Q: What does a learned potential, harmonic, on a structure that the potential relaxed and DFT didn't give for tetragonal Ir1 Sr2 (space group I4/mcm)?
A: The lowest optical phonon at Γ (negative if imaginary) by a learned potential is -66 cm⁻¹, the highest phonon at Γ without the LO shift by a learned potential is 144 cm⁻¹, the lowest phonon among the waves that double the cell (negative if imaginary) by a learned potential is -58 cm⁻¹, the most imaginary phonon (negative, or 0 if there is none) by a learned potential is -66 cm⁻¹ and the top of the phonon spectrum by a learned potential is 164 cm⁻¹.

Q: What does a learned potential, harmonic, on a structure that the potential relaxed and DFT didn't give for AuGe (space group Cmmm)?
A: The lowest optical phonon at Γ (negative if imaginary) by a learned potential is 16 cm⁻¹, the highest phonon at Γ without the LO shift by a learned potential is 302 cm⁻¹, the lowest phonon among the waves that double the cell (negative if imaginary) by a learned potential is 7 cm⁻¹, the most imaginary phonon (negative, or 0 if there is none) by a learned potential is 0 cm⁻¹, the top of the phonon spectrum by a learned potential is 302 cm⁻¹ and the mean phonon frequency by a learned potential is 140 cm⁻¹.

Task: estimate the a learned potential, harmonic, on a structure that the potential relaxed and DFT didn't result for CoAlSi (space group P63/mmc).
Answer: lowest optical phonon at Γ (negative if imaginary) by a learned potential -147 cm⁻¹, highest phonon at Γ without the LO shift by a learned potential 403 cm⁻¹, lowest phonon among the waves that double the cell (negative if imaginary) by a learned potential -132 cm⁻¹, most imaginary phonon (negative, or 0 if there is none) by a learned potential -147 cm⁻¹ and top of the phonon spectrum by a learned potential 430 cm⁻¹

Task: estimate the a learned potential, harmonic, on a structure that the potential relaxed and DFT didn't result for monoclinic Ga1 In1 Pb2 (space group P2/c).
Answer: lowest optical phonon at Γ (negative if imaginary) by a learned potential -6 cm⁻¹, highest phonon at Γ without the LO shift by a learned potential 185 cm⁻¹, lowest phonon among the waves that double the cell (negative if imaginary) by a learned potential -7 cm⁻¹ and top of the phonon spectrum by a learned potential 187 cm⁻¹

Q: What does a learned potential, harmonic, on a structure that the potential relaxed and DFT didn't give for orthorhombic Gd1 Na1 O6 Ti2 (space group Cmc2₁)?
A: The lowest optical phonon at Γ (negative if imaginary) by a learned potential is -157 cm⁻¹, the highest phonon at Γ without the LO shift by a learned potential is 852 cm⁻¹, the lowest phonon among the waves that double the cell (negative if imaginary) by a learned potential is -125 cm⁻¹, the most imaginary phonon (negative, or 0 if there is none) by a learned potential is -157 cm⁻¹ and the top of the phonon spectrum by a learned potential is 852 cm⁻¹.

Task: estimate the a learned potential, harmonic, on a structure that the potential relaxed and DFT didn't result for orthorhombic Ca2 Nb2 O7 (space group Ima2).
Answer: lowest optical phonon at Γ (negative if imaginary) by a learned potential -46 cm⁻¹, highest phonon at Γ without the LO shift by a learned potential 940 cm⁻¹, lowest phonon among the waves that double the cell (negative if imaginary) by a learned potential -53 cm⁻¹, most imaginary phonon (negative, or 0 if there is none) by a learned potential -53 cm⁻¹ and top of the phonon spectrum by a learned potential 953 cm⁻¹

Task: estimate the a learned potential, harmonic, on a structure that the potential relaxed and DFT didn't result for CoGeNb2O8 (space group Cmmm).
Answer: lowest optical phonon at Γ (negative if imaginary) by a learned potential -74 cm⁻¹, highest phonon at Γ without the LO shift by a learned potential 853 cm⁻¹, lowest phonon among the waves that double the cell (negative if imaginary) by a learned potential -68 cm⁻¹, most imaginary phonon (negative, or 0 if there is none) by a learned potential -74 cm⁻¹ and top of the phonon spectrum by a learned potential 873 cm⁻¹

Q: What does a learned potential, harmonic, on a structure that the potential relaxed and DFT didn't give for tetragonal La3 Lu5 Pd4 (space group P4/mmm) (element: La, at: X)?
A: The lowest optical phonon at Γ (negative if imaginary) by a learned potential is 24 cm⁻¹, the highest phonon at Γ without the LO shift by a learned potential is 139 cm⁻¹, the lowest phonon among the waves that double the cell (negative if imaginary) by a learned potential is 11 cm⁻¹, the most imaginary phonon (negative, or 0 if there is none) by a learned potential is 0 cm⁻¹, the top of the phonon spectrum by a learned potential is 139 cm⁻¹ and the mean phonon frequency by a learned potential is 82 cm⁻¹.

Task: estimate the a learned potential, harmonic, on a structure that the potential relaxed and DFT didn't result for (NO)(PF6) (space group P1).
Answer: lowest optical phonon at Γ (negative if imaginary) by a learned potential 46 cm⁻¹, highest phonon at Γ without the LO shift by a learned potential 2407 cm⁻¹, lowest phonon among the waves that double the cell (negative if imaginary) by a learned potential 32 cm⁻¹, most imaginary phonon (negative, or 0 if there is none) by a learned potential 0 cm⁻¹, top of the phonon spectrum by a learned potential 2408 cm⁻¹ and mean phonon frequency by a learned potential 452 cm⁻¹

Task: estimate the a learned potential, harmonic, on a structure that the potential relaxed and DFT didn't result for orthorhombic Ag1 Ga1 Mg2 Se4 (space group Pmn2₁).
Answer: lowest optical phonon at Γ (negative if imaginary) by a learned potential 32 cm⁻¹, highest phonon at Γ without the LO shift by a learned potential 311 cm⁻¹, lowest phonon among the waves that double the cell (negative if imaginary) by a learned potential 31 cm⁻¹, most imaginary phonon (negative, or 0 if there is none) by a learned potential 0 cm⁻¹, top of the phonon spectrum by a learned potential 337 cm⁻¹ and mean phonon frequency by a learned potential 170 cm⁻¹

Q: What does a learned potential, harmonic, on a structure that the potential relaxed and DFT didn't give for cubic Ba2 Bi1 Cd1 O6 (space group Fm3̄m)?
A: The lowest optical phonon at Γ (negative if imaginary) by a learned potential is -91 cm⁻¹, the highest phonon at Γ without the LO shift by a learned potential is 665 cm⁻¹, the lowest phonon among the waves that double the cell (negative if imaginary) by a learned potential is -58 cm⁻¹, the most imaginary phonon (negative, or 0 if there is none) by a learned potential is -91 cm⁻¹, the top of the phonon spectrum by a learned potential is 667 cm⁻¹ and the frequency of the octahedra's tilt (negative if imaginary) by a learned potential is -91 cm⁻¹.

Task: estimate the a learned potential, harmonic, on a structure that the potential relaxed and DFT didn't result for LiAuGe2Cl6 (space group Pa-3).
Answer: lowest optical phonon at Γ (negative if imaginary) by a learned potential 24 cm⁻¹, highest phonon at Γ without the LO shift by a learned potential 404 cm⁻¹, lowest phonon among the waves that double the cell (negative if imaginary) by a learned potential 24 cm⁻¹, most imaginary phonon (negative, or 0 if there is none) by a learned potential 0 cm⁻¹, top of the phonon spectrum by a learned potential 407 cm⁻¹ and mean phonon frequency by a learned potential 178 cm⁻¹